{"formula": "ordered W₀.₅Mo₀.₅", "sg": "#35", "xc": "TPSS", "density of electronic states g(E) within roughly 0.2 eV on either side of the Fermi level [states/eV per atom]": 0.551}
{"formula": "In₂AlPAs₂", "sg": "#156", "case": "at 1.5 GPa", "xc": "MS1", "V/N [Å³ per atom]": 25.3}
{"formula": "Cu₂InGa₄", "sg": "#12", "case": "-1.5% biaxial strain in the (100) plane", "xc": "SOGGA", "remark": "doubtful", "ΔE vs. the undeformed cell [meV atom⁻¹]": 2.880}
{"formula": "Cu₁₀AlSn", "sg": "#189", "xc": "DFT-r2SCAN", "spectral reflectance at 589 nm [%]": 76.20, "k at 589 nm": 3.783, "n at 193 nm": 1.222, "k at 193 nm": 1.854}
{"formula": "Mn2Fe5Ga", "sg": "I4/mmm", "xc": "DFT-PBEsol", "density of electronic states g(E) within roughly 0.2 eV on either side of the Fermi level [states/eV per atom]": 1.247, "spin polarisation of the electronic states near the Fermi level [%]": 25.31, "G_VRH [GPa]": 76.24, "E_Hill [GPa]": 202.1, "stiffness matrix element C11 [GPa]": 338.5, "stiffness matrix element C12 [GPa]": 56.55}
{"formula": "PtNb₂S₆", "sg": "#1", "xc": "optB88-vdW", "density of electronic states g(E) within roughly 0.4 eV on either side of the Fermi level [states/eV per atom]": 0.397}
{"formula": "CdSnO3", "sg": "R3c", "case": "R3 order with 100% unlike pairs", "xc": "DFT-PBEsol", "total energy with respect to the R3̄ configuration with 25% unlike-atom pairs [meV atom⁻¹]": 20.87}
{"formula": "C14N2H6SeS", "sg": "P1", "case": "at 3 GPa", "xc": "rVV10", "calculated E_gap [eV]": 1.48}
{"formula": "Li₂CrBr₄", "sg": "#12", "case": "+0.8% biaxial strain in the (010) plane", "xc": "vdW-DF-C09", "calculated E_gap [eV]": 0.39}
{"formula": "wolframite-type magnesium tungstate", "sg": "#13", "case": "-1.5% uniaxial strain along [010], other dimensions held", "xc": "RS-DDH", "calculated min. direct gap [eV]": 5.622, "lab value": "unstrained MgWO4 (wolframite, P2/c): band gap = 4.06 eV (direct, optical absorption)"}
{"formula": "Ca₃PClBr₂", "sg": "#123", "xc": "DFT-PBEsol", "remark": "without LO-TO splitting", "highest-frequency Γ mode without LO–TO splitting [cm-1]": 254}
{"formula": "Rh8AgAu", "sg": "P2/m", "xc": "vdW-DF3-opt1", "calculated E_gap [eV]": 0.00}